Formula, Symmetry, System, Method, Remark, Surface energy [J/m2]
CuPS3, P42/mnm, (112) surface, r2SCAN+rVV10, -, 0.4
CaAl2O4, P21/m, (001) surface, DFT (r2SCAN), -, 1.3
(132) GaNi3Sc3 surface, Cmcm, spin polarisation off, DFT (r2SCAN), -, 1.7
NbP, I41md, (112) surface, DFT (r2SCAN), -, 2.2
(111) SbB3O6 surface, C2, -, r2SCAN+rVV10, -, 0.8
(11-2) Bi2Ba5O2 surface, C2/m, -, r2SCAN+rVV10, -, 0.6
(210) InCa2 surface, Pnma, -, DFT (r2SCAN), -, 0.7
(102) CdBa2Te3 surface, Pnma, -, r2SCAN+rVV10, -, 0.6
(001) NbTi4N4 surface, I4/m, -, DFT (r2SCAN), -, 1.6
(010) KCl5 surface, Cm, -, r2SCAN+rVV10, -, 0.1
(110) ordered MgSe0.8S0.2 surface, I-4, -, DFT (r2SCAN), -, 0.7
(100) Be17Ca12O29 surface, F-43m, -, DFT (r2SCAN), may be polar, 1.9